Relaxed structures from a DFT study of the gas-phase abstraction ScBr3 + CH3 → ScBr2 + CH3Br

They can include metastable forms and fragments. Learned potentials proposed many of the starting structures.

The reactants' complex (3 Br, 1 C, 3 H and 1 Sc atoms, doublet), relaxed in ωB97X-D3(BJ):
8
pbc="F F F"
Sc 0.143 -0.103 -1.177
Br 1.644 -2.007 -1.113
Br -2.195 -0.478 -1.703
Br 1.076 2.106 -1.534
C -0.161 0.114 1.317
H 0.907 0.289 1.487
H -0.57 -0.892 1.458
H -0.844 0.969 1.265
